First-principles data

crystal & case & theory & remark & ¹³C Fermi contact term a [MHz] & dipolar ¹³C hyperfine coupling constant T (A∥ = a_iso + 2T) [MHz] & Voronoi spin population of the atom [electrons] \\
\hline
4H-SiC & complex formed by the silicon vacancy and the carbon vacancy, 4H polytype, charge -1, spin 1/2, on the quasi-cubic site of C and the quasi-cubic site of Si, about Cs symmetry, nucleus: C with 3 Si at 1.82 to 1.84 Å, with the most spin & PBEsol on HSE06 geometries & a mean over unlike nuclei or directions & 79.2 & 41.8 & 0.484 \\